Within ωB97M-V//ωB97X-D3(BJ), the gas-phase dissociation AlMe(OH2) → Al(OH2) + CH3 (remark: not checked against measurements; a structure keeps a stray imaginary mode) is found to have a bond cleavage energy at 0 K of 3.09 eV. Within CCSD(T)//ωB97X-D3(BJ), the gas-phase dissociation SMe → CH3 + S (parent molecule: methanethiyl radical) (remark: not checked against measurements) is found to have a bond cleavage energy at 0 K of 3.02 eV.